Relaxed structures from a DFT study of these cases:
- an N vacancy with added 2 F near the interface of pseudomorphic Al0.25Ga0.75N on GaN(0001)
- an N vacancy near the interface of pseudomorphic Al0.25Ga0.75N on GaN(0001)

They can include metastable forms and reference structures, such as a clean host or a free molecule. Learned potentials proposed many of the starting structures, and made any amorphous part.

A periodic cell (Al20F2Ga140N159, charge +1), relaxed in HSE06:
321
Lattice="12.7344 0 0 0 11.0283 0 0 0 25.7721" pbc="T T T"
N 0 1.841 0.716
N 3.184 1.839 0.671
N 6.368 1.841 0.715
N 9.552 1.839 0.672
N 1.59 4.594 0.716
N 4.778 4.595 0.715
N 7.958 4.595 0.715
N 11.145 4.594 0.716
N 0.001 7.352 0.672
N 3.184 7.355 0.715
N 6.368 7.354 0.67
N 9.552 7.355 0.716
N 1.595 10.11 0.715
N 4.775 10.109 0.715
N 7.961 10.109 0.717
N 11.141 10.11 0.717
Ga 1.597 0.923 1.335
Ga 4.772 0.922 1.334
Ga 7.965 0.923 1.336
Ga 11.139 0.923 1.337
Ga 3.185 3.671 1.335
Ga 6.369 3.676 1.347
Ga 9.552 3.671 1.336
Ga 1.588 6.437 1.335
Ga 4.782 6.438 1.333
Ga 7.955 6.437 1.335
Ga 11.147 6.436 1.336
Ga 0.001 9.187 1.334
Ga 3.185 9.192 1.347
Ga 6.368 9.186 1.337
Ga 9.551 9.191 1.349
Ga 0 3.677 1.35
N 1.595 0.923 3.293
N 4.779 0.923 3.291
N 7.964 0.923 3.293
N 11.144 0.923 3.295
N 0.003 3.679 3.304
N 3.188 3.677 3.293
N 6.372 3.678 3.298
N 9.555 3.677 3.295
N 1.594 6.438 3.293
N 4.783 6.439 3.289
N 7.96 6.438 3.291
N 11.146 6.437 3.293
N 0.003 9.193 3.291
N 3.187 9.196 3.299
N 6.371 9.192 3.293
N 9.554 9.194 3.302
Ga 0.004 1.84 3.926
Ga 3.188 1.838 3.922
Ga 6.372 1.84 3.924
Ga 9.554 1.84 3.927
Ga 1.597 4.599 3.923
Ga 4.782 4.601 3.917
Ga 7.963 4.6 3.922
Ga 11.145 4.599 3.925
Ga 0.002 7.358 3.921
Ga 3.191 7.357 3.918
Ga 6.372 7.356 3.927
Ga 9.553 7.356 3.923
Ga 1.594 10.113 3.924
Ga 4.781 10.114 3.924
Ga 7.962 10.113 3.926
Ga 11.147 10.113 3.926
N 0.006 1.842 5.89
N 3.191 1.837 5.878
N 6.374 1.843 5.883
N 9.556 1.841 5.885
N 1.601 4.602 5.886
N 4.789 4.604 5.873
N 7.965 4.602 5.88
N 11.148 4.601 5.888
N 0.003 7.363 5.876
N 3.197 7.363 5.875
N 6.375 7.359 5.884
N 9.555 7.359 5.882
N 1.597 10.114 5.884
N 4.784 10.116 5.883
N 7.965 10.116 5.886
N 11.148 10.114 5.886
Ga 1.601 0.922 6.509
Ga 4.785 0.923 6.513
Ga 7.964 0.923 6.516
Ga 11.145 0.922 6.512
Ga 0.006 3.682 6.508
Ga 3.204 3.676 6.488
Ga 6.376 3.681 6.51
Ga 9.551 3.679 6.505
Ga 4.784 6.44 6.508
Ga 7.965 6.439 6.513
Ga 11.148 6.446 6.503
Ga 1.601 6.454 6.489
Ga 0.006 9.198 6.514
Ga 3.192 9.199 6.512
Ga 6.374 9.196 6.514
Ga 9.555 9.196 6.515
N 3.219 3.672 8.439
N 1.606 6.469 8.441
N 1.602 0.923 8.474
N 4.785 0.927 8.473
N 7.967 0.925 8.477
N 11.146 0.922 8.477
N 0.012 3.688 8.49
N 6.379 3.681 8.471
N 9.549 3.676 8.465
N 4.786 6.442 8.467
N 7.967 6.44 8.473
N 11.149 6.452 8.463
N 0.008 9.198 8.477
N 3.194 9.206 8.475
N 6.375 9.198 8.474
N 9.556 9.197 8.479
Ga 1.652 4.631 9.009
Ga 0.007 1.825 9.078
Ga 3.196 1.844 9.096
Ga 6.376 1.844 9.105
Ga 9.555 1.842 9.108
Ga 4.793 4.606 9.093
Ga 7.963 4.604 9.101
Ga 11.121 4.618 9.058
Ga 0.011 7.359 9.099
Ga 3.201 7.369 9.095
Ga 6.377 7.362 9.102
Ga 9.555 7.36 9.105
Ga 1.599 10.114 9.107
Ga 4.788 10.121 9.105
Ga 7.963 10.117 9.108
Ga 11.149 10.109 9.107
N 1.682 4.645 10.942
N 11.128 4.609 11.034
N 3.185 1.846 11.063
N 6.375 1.842 11.067
N 9.561 1.842 11.073
N 0.005 1.855 11.082
N 4.793 4.61 11.056
N 7.968 4.604 11.062
N 0.011 7.349 11.067
N 9.561 7.349 11.069
N 3.206 7.375 11.056
N 6.379 7.364 11.061
N 1.591 10.123 11.074
N 4.79 10.127 11.066
N 7.963 10.119 11.069
N 11.153 10.111 11.067
Ga 0.053 3.738 11.338
Ga 1.6 0.93 11.703
Ga 4.781 0.931 11.705
Ga 7.964 0.924 11.71
Ga 11.139 0.913 11.713
Ga 3.205 3.688 11.665
Ga 6.375 3.682 11.682
Ga 9.547 3.678 11.697
Ga 4.791 6.448 11.696
Ga 7.961 6.439 11.702
Ga 11.152 6.437 11.703
Ga 1.621 6.457 11.687
Ga 0.005 9.189 11.706
Ga 3.2 9.209 11.684
Ga 6.373 9.198 11.705
Ga 9.551 9.191 11.685
F 0.358 4.462 13.084
N 3.183 3.651 13.644
N 6.343 3.67 13.633
N 3.212 9.228 13.635
N 9.516 9.163 13.636
N 11.066 0.828 13.671
N 1.61 0.933 13.677
N 7.985 0.941 13.675
N 4.734 0.957 13.669
N 9.48 3.648 13.662
N 7.917 6.445 13.668
N 4.817 6.458 13.664
N 11.163 6.454 13.68
N 1.635 6.562 13.668
N 12.733 9.148 13.674
N 6.364 9.165 13.67
Al 3.174 1.848 14.286
Ga 6.362 1.842 14.29
Al 9.552 1.832 14.287
Ga 4.794 4.604 14.283
Ga 7.895 4.594 14.29
Ga 1.801 4.773 14.315
Al 0.014 7.353 14.283
Ga 3.242 7.42 14.297
Al 6.369 7.363 14.275
Ga 9.515 7.362 14.299
Ga 11.096 10.023 14.298
Ga 1.616 10.067 14.295
Ga 4.788 10.137 14.293
Ga 7.951 10.115 14.292
F 12.008 3.172 14.376
Ga 10.883 4.711 14.409
Ga 12.691 1.45 14.457
N 3.173 1.829 16.175
N 9.554 1.835 16.183
N 6.361 1.872 16.245
N 1.526 4.564 16.197
N 4.783 4.572 16.238
N 7.903 4.573 16.247
N 12.724 7.344 16.175
N 6.359 7.351 16.17
N 1.627 10.069 16.249
N 4.742 10.092 16.248
N 7.983 10.091 16.247
N 0.011 1.764 16.345
N 11.113 4.618 16.31
N 3.184 7.381 16.251
N 9.533 7.385 16.252
N 11.098 10.063 16.255
Al 12.691 3.638 16.808
Ga 1.631 0.88 16.915
Ga 4.768 0.92 16.86
Ga 7.957 0.921 16.858
Ga 11.099 0.88 16.911
Ga 3.169 3.653 16.858
Al 6.347 3.671 16.856
Ga 9.509 3.657 16.893
Ga 1.571 6.442 16.862
Ga 4.78 6.432 16.859
Ga 7.936 6.432 16.863
Ga 11.133 6.466 16.899
Al 3.189 9.18 16.863
Ga 6.362 9.18 16.858
Al 9.531 9.181 16.864
Ga 12.731 9.174 16.866
N 6.353 3.671 18.742
N 12.722 3.664 18.71
N 3.179 9.182 18.748
N 1.632 0.921 18.848
N 4.737 0.934 18.811
N 7.982 0.933 18.811
N 11.092 0.921 18.844
N 3.168 3.633 18.803
N 9.533 3.629 18.832
N 1.551 6.441 18.805
N 4.802 6.444 18.809
N 7.918 6.445 18.814
N 11.167 6.457 18.836
N 6.36 9.148 18.81
N 12.731 9.147 18.817
N 9.54 9.183 18.75
Al 3.184 1.833 19.431
Ga 6.36 1.842 19.423
Al 9.535 1.829 19.438
Ga 12.728 1.838 19.418
Ga 1.566 4.579 19.414
Ga 4.77 4.587 19.421
Ga 7.935 4.588 19.43
Ga 11.143 4.583 19.416
Al 6.359 7.348 19.42
Al 12.73 7.349 19.43
Ga 3.179 7.351 19.421
Ga 9.536 7.356 19.435
Ga 1.597 10.089 19.44
Ga 4.764 10.101 19.423
Ga 7.956 10.102 19.424
Ga 11.127 10.088 19.438
N 3.183 1.837 21.312
N 9.543 1.833 21.317
N 6.361 7.349 21.305
N 12.733 7.348 21.311
N 6.362 1.872 21.375
N 12.73 1.872 21.372
N 1.551 4.57 21.367
N 4.8 4.572 21.372
N 7.918 4.574 21.38
N 11.171 4.571 21.37
N 3.178 7.383 21.373
N 9.543 7.385 21.383
N 1.62 10.083 21.386
N 4.738 10.087 21.375
N 7.986 10.087 21.377
N 11.106 10.082 21.386
Ga 1.595 0.921 21.981
Ga 4.765 0.92 21.984
Ga 7.959 0.919 21.987
Ga 11.131 0.919 21.983
Ga 3.177 3.666 21.982
Al 6.36 3.672 21.983
Ga 9.545 3.665 21.982
Al 12.728 3.671 21.982
Ga 1.581 6.431 21.982
Ga 4.778 6.434 21.98
Ga 7.943 6.434 21.986
Ga 11.146 6.432 21.981
Al 3.181 9.184 21.985
Ga 6.362 9.178 21.982
Al 9.544 9.186 21.988
Ga 12.731 9.175 21.991
N 1.624 0.938 23.934
N 4.739 0.937 23.936
N 7.99 0.937 23.938
N 11.107 0.937 23.935
N 3.18 3.636 23.934
N 9.548 3.636 23.935
N 6.363 3.674 23.872
N 12.732 3.674 23.871
N 1.556 6.449 23.934
N 4.807 6.451 23.933
N 7.922 6.451 23.936
N 11.175 6.45 23.934
N 6.365 9.149 23.934
N 12.732 9.148 23.94
N 3.183 9.187 23.873
N 9.547 9.189 23.876
Al 3.181 1.837 24.545
Ga 6.365 1.842 24.538
Al 9.549 1.837 24.546
Ga 12.732 1.842 24.537
Ga 1.584 4.59 24.538
Ga 4.777 4.591 24.536
Ga 7.952 4.591 24.537
Ga 11.145 4.591 24.537
Al 12.732 7.349 24.547
Ga 3.182 7.355 24.536
Al 6.365 7.351 24.545
Ga 9.549 7.355 24.537
Ga 1.595 10.105 24.536
Ga 4.77 10.105 24.537
Ga 7.96 10.105 24.539
Ga 11.136 10.106 24.538

A periodic cell (Al20F2Ga140N159, net moment 1 μB), relaxed in HSE06:
321
Lattice="12.7344 0 0 0 11.0283 0 0 0 25.7721" pbc="T T T"
N 0 1.841 0.712
N 3.184 1.839 0.667
N 6.368 1.841 0.712
N 9.551 1.839 0.668
N 1.59 4.594 0.713
N 4.778 4.595 0.711
N 7.958 4.594 0.712
N 11.145 4.594 0.712
N 0 7.352 0.668
N 3.184 7.355 0.711
N 6.368 7.353 0.667
N 9.551 7.355 0.712
N 1.595 10.109 0.711
N 4.775 10.108 0.712
N 7.961 10.108 0.714
N 11.141 10.109 0.713
Ga 1.597 0.923 1.333
Ga 4.772 0.922 1.333
Ga 7.965 0.922 1.335
Ga 11.138 0.923 1.335
Ga 0 3.676 1.348
Ga 3.184 3.671 1.333
Ga 6.368 3.676 1.346
Ga 9.551 3.671 1.335
Ga 1.588 6.436 1.334
Ga 4.782 6.437 1.332
Ga 7.954 6.437 1.333
Ga 11.147 6.436 1.334
Ga 0.001 9.186 1.332
Ga 3.185 9.192 1.346
Ga 6.368 9.185 1.335
Ga 9.551 9.191 1.348
N 1.596 0.923 3.288
N 4.779 0.922 3.287
N 7.964 0.923 3.289
N 11.144 0.923 3.291
N 0.003 3.679 3.299
N 3.188 3.677 3.289
N 6.372 3.678 3.294
N 9.555 3.676 3.29
N 1.594 6.438 3.289
N 4.783 6.439 3.285
N 7.96 6.438 3.287
N 11.146 6.437 3.289
N 0.003 9.193 3.287
N 3.188 9.196 3.295
N 6.371 9.191 3.289
N 9.554 9.194 3.298
Ga 0.003 1.84 3.925
Ga 3.188 1.838 3.921
Ga 6.372 1.84 3.924
Ga 9.553 1.84 3.926
Ga 1.597 4.599 3.922
Ga 4.782 4.601 3.917
Ga 7.963 4.6 3.921
Ga 11.145 4.599 3.924
Ga 0.002 7.358 3.92
Ga 3.191 7.357 3.918
Ga 6.372 7.356 3.927
Ga 9.553 7.355 3.923
Ga 1.594 10.112 3.923
Ga 4.781 10.113 3.924
Ga 7.962 10.113 3.926
Ga 11.147 10.113 3.925
N 0.005 1.842 5.885
N 3.191 1.837 5.873
N 6.374 1.843 5.88
N 9.556 1.841 5.881
N 1.6 4.602 5.881
N 4.789 4.604 5.87
N 7.965 4.602 5.877
N 11.147 4.601 5.884
N 0.003 7.363 5.872
N 3.196 7.363 5.871
N 6.375 7.359 5.881
N 9.554 7.359 5.878
N 1.597 10.114 5.88
N 4.784 10.116 5.88
N 7.964 10.116 5.882
N 11.148 10.114 5.882
Ga 1.601 0.922 6.509
Ga 4.785 0.923 6.513
Ga 7.964 0.923 6.517
Ga 11.145 0.922 6.512
Ga 0.006 3.682 6.508
Ga 3.204 3.676 6.488
Ga 6.376 3.681 6.511
Ga 9.551 3.679 6.505
Ga 4.784 6.44 6.508
Ga 7.965 6.439 6.513
Ga 11.148 6.446 6.503
Ga 1.601 6.453 6.489
Ga 0.006 9.198 6.515
Ga 3.192 9.199 6.512
Ga 6.374 9.196 6.516
Ga 9.555 9.196 6.516
N 3.22 3.672 8.437
N 1.606 6.469 8.439
N 1.603 0.923 8.471
N 4.786 0.927 8.471
N 7.967 0.925 8.475
N 11.146 0.922 8.474
N 0.012 3.688 8.486
N 6.38 3.681 8.47
N 9.548 3.676 8.462
N 4.786 6.442 8.466
N 7.968 6.44 8.471
N 11.149 6.452 8.46
N 0.008 9.198 8.475
N 3.195 9.206 8.473
N 6.376 9.198 8.473
N 9.556 9.198 8.477
Ga 1.652 4.631 9.01
Ga 0.007 1.825 9.079
Ga 3.196 1.844 9.097
Ga 6.376 1.844 9.107
Ga 9.556 1.843 9.109
Ga 4.793 4.606 9.095
Ga 7.964 4.604 9.104
Ga 11.121 4.619 9.058
Ga 0.011 7.359 9.101
Ga 3.201 7.369 9.097
Ga 6.377 7.361 9.104
Ga 9.555 7.36 9.107
Ga 1.599 10.114 9.109
Ga 4.789 10.121 9.107
Ga 7.963 10.118 9.11
Ga 11.149 10.11 9.109
N 1.681 4.645 10.943
N 11.125 4.612 11.031
N 3.186 1.846 11.062
N 6.374 1.842 11.069
N 9.56 1.842 11.074
N 0.005 1.854 11.082
N 4.793 4.61 11.058
N 7.968 4.604 11.064
N 0.011 7.349 11.068
N 3.206 7.375 11.057
N 6.379 7.364 11.062
N 9.56 7.351 11.07
N 1.591 10.123 11.075
N 4.79 10.127 11.067
N 7.963 10.119 11.071
N 11.153 10.112 11.069
Ga 0.051 3.738 11.339
Ga 1.6 0.93 11.705
Ga 4.781 0.932 11.707
Ga 7.964 0.925 11.712
Ga 11.139 0.915 11.715
Ga 3.204 3.687 11.666
Ga 6.375 3.682 11.684
Ga 9.549 3.678 11.699
Ga 4.79 6.448 11.698
Ga 7.961 6.439 11.704
Ga 11.152 6.438 11.705
Ga 1.621 6.457 11.688
Ga 0.005 9.189 11.708
Ga 3.199 9.209 11.686
Ga 6.373 9.198 11.707
Ga 9.551 9.191 11.688
F 0.338 4.488 13.076
N 3.181 3.651 13.647
N 6.345 3.671 13.637
N 3.214 9.227 13.639
N 9.517 9.166 13.64
N 11.067 0.836 13.677
N 1.613 0.932 13.681
N 7.985 0.941 13.679
N 4.735 0.958 13.673
N 9.489 3.646 13.667
N 7.918 6.445 13.672
N 4.818 6.458 13.667
N 11.162 6.458 13.683
N 1.636 6.563 13.672
N 12.733 9.15 13.678
N 6.365 9.165 13.674
Al 3.174 1.848 14.287
Ga 6.363 1.843 14.291
Al 9.55 1.831 14.29
Ga 4.793 4.604 14.284
Ga 7.899 4.594 14.292
Ga 1.792 4.77 14.314
Al 0.014 7.355 14.285
Ga 3.243 7.419 14.299
Al 6.369 7.363 14.277
Ga 9.517 7.364 14.3
Ga 11.098 10.027 14.3
Ga 1.617 10.068 14.297
Ga 4.789 10.136 14.295
Ga 7.951 10.116 14.294
F 12.048 3.189 14.41
Ga 10.891 4.712 14.41
Ga 12.695 1.451 14.461
N 3.173 1.829 16.179
N 9.554 1.835 16.187
N 6.36 1.872 16.25
N 1.524 4.564 16.203
N 4.783 4.571 16.243
N 12.723 7.345 16.179
N 6.359 7.35 16.173
N 7.902 4.573 16.252
N 11.11 4.619 16.317
N 3.184 7.38 16.256
N 9.531 7.385 16.257
N 1.628 10.067 16.255
N 4.741 10.091 16.253
N 7.982 10.092 16.253
N 11.097 10.062 16.261
N 0.011 1.759 16.355
Al 12.69 3.636 16.805
Ga 1.632 0.878 16.917
Ga 4.768 0.92 16.86
Ga 7.957 0.921 16.859
Ga 11.099 0.879 16.913
Ga 3.167 3.653 16.858
Al 6.346 3.67 16.856
Ga 9.508 3.657 16.894
Ga 1.571 6.441 16.861
Ga 4.78 6.431 16.859
Ga 7.936 6.431 16.863
Ga 11.133 6.466 16.899
Al 3.19 9.178 16.864
Ga 6.361 9.179 16.858
Al 9.53 9.18 16.866
Ga 12.73 9.173 16.866
N 6.353 3.671 18.745
N 12.721 3.663 18.712
N 4.737 0.933 18.815
N 7.982 0.933 18.815
N 11.091 0.921 18.849
N 3.168 3.632 18.806
N 9.532 3.628 18.835
N 1.551 6.441 18.809
N 4.802 6.444 18.812
N 7.917 6.445 18.817
N 11.166 6.457 18.84
N 6.36 9.147 18.814
N 12.73 9.146 18.82
N 3.18 9.181 18.751
N 9.54 9.182 18.754
N 1.633 0.92 18.852
Al 3.185 1.833 19.431
Ga 6.36 1.841 19.422
Al 9.535 1.829 19.438
Ga 12.728 1.837 19.416
Ga 1.565 4.578 19.412
Ga 4.77 4.586 19.419
Ga 7.935 4.588 19.43
Ga 11.143 4.583 19.414
Ga 3.179 7.35 19.42
Al 6.359 7.348 19.42
Al 12.73 7.348 19.429
Ga 9.536 7.356 19.434
Ga 1.597 10.088 19.44
Ga 4.764 10.1 19.422
Ga 7.956 10.101 19.424
Ga 11.127 10.087 19.438
N 3.183 1.837 21.313
N 9.542 1.833 21.319
N 6.361 7.349 21.306
N 12.732 7.348 21.312
N 6.362 1.871 21.376
N 12.729 1.872 21.372
N 1.55 4.57 21.367
N 4.8 4.572 21.373
N 7.918 4.573 21.381
N 11.17 4.57 21.37
N 3.178 7.383 21.374
N 9.543 7.385 21.384
N 1.62 10.082 21.388
N 4.738 10.087 21.376
N 7.986 10.087 21.378
N 11.106 10.081 21.387
Ga 1.595 0.92 21.979
Ga 4.765 0.919 21.983
Ga 7.959 0.919 21.986
Ga 11.131 0.919 21.981
Ga 3.176 3.666 21.98
Al 6.359 3.672 21.982
Ga 9.545 3.665 21.981
Al 12.728 3.671 21.98
Ga 1.58 6.43 21.98
Ga 4.778 6.433 21.979
Ga 7.943 6.434 21.984
Ga 11.146 6.431 21.979
Al 3.181 9.184 21.984
Ga 6.362 9.178 21.98
Al 9.544 9.186 21.987
Ga 12.73 9.175 21.99
N 1.624 0.937 23.932
N 4.739 0.936 23.934
N 7.99 0.937 23.936
N 11.107 0.937 23.934
N 3.18 3.636 23.932
N 9.548 3.635 23.933
N 6.363 3.674 23.871
N 12.732 3.674 23.869
N 1.555 6.449 23.932
N 4.808 6.451 23.931
N 7.921 6.451 23.935
N 11.175 6.45 23.932
N 6.365 9.149 23.933
N 12.732 9.148 23.939
N 3.183 9.187 23.872
N 9.547 9.188 23.875
Al 3.181 1.837 24.543
Ga 6.365 1.841 24.536
Al 9.549 1.837 24.544
Ga 12.732 1.841 24.535
Ga 1.584 4.59 24.535
Ga 4.777 4.591 24.534
Ga 7.952 4.59 24.535
Ga 11.145 4.59 24.535
Al 12.732 7.349 24.544
Ga 3.182 7.354 24.535
Al 6.365 7.351 24.544
Ga 9.549 7.355 24.535
Ga 1.595 10.105 24.534
Ga 4.769 10.104 24.535
Ga 7.96 10.105 24.537
Ga 11.135 10.105 24.537
